First-principles data

CoRhAl<sub>2</sub>(110) (P4/mmm), 4.2 Å slab by optB88-vdW (remark: doubtful) => net spin moment 0.2 μB per atom
chalcopyrite silver aluminium telluride by PBE => enthalpy of formation -0.4 eV per atom